Simulation summary

r2SCAN run on Al2CoY [Cmcm] finished: ΔHf = -0.49 eV/atom
r²SCAN+rVV10 run on AgCl6Ta [R-3] finished: ΔHf = -1.41 eV/atom
HSEsol run on Na2S3Th [C2/m] finished: ΔHf = -1.83 eV/atom
PBE run on Cl6MgNi2 [Fdd2] finished: ΔHf = -1.01 eV/atom
PBE run on As12BaRu4 [Im-3] finished: ΔHf = -0.42 eV/atom
r²SCAN+rVV10 run on F2OU [Cmcm] finished: ΔHf = -3.89 eV/atom; vs experiment: F2OU (phase not stated): formation enthalpy = -1504.6 kJ/mol (298 K)
r2SCAN run on CFePd3 [R-3m] finished: ΔHf = 0.34 eV/atom
r2SCAN run on CO3Sr [P21/m] finished: ΔHf = -2.45 eV/atom; vs experiment: CO3Sr (Pnma): formation enthalpy = -1218.4 kJ/mol (298 K)
r2SCAN run on Al2CaLa [Ama2] finished: ΔHf = -0.34 eV/atom
HSE06 run on Au3Cs3PSb [R3m] finished: ΔHf = -0.54 eV/atom
r²SCAN+U run on MoNa2O6Se [P213] finished: ΔHf = -1.75 eV/atom
r2SCAN run on NaS4Y [P4/nbm] finished: ΔHf = -1.38 eV/atom
r²SCAN+D4 run on ClF4P [Cmcm] finished: ΔHf = -2.40 eV/atom
r²SCAN+rVV10 run on Bi2SrTe4 [R-3m] finished: ΔHf = -0.73 eV/atom
r²SCAN+rVV10 run on LaOsSi [P4/nmm] finished: ΔHf = -0.69 eV/atom
r2SCAN run on YBiO4 [P2/c] finished: ΔHf = -2.21 eV/atom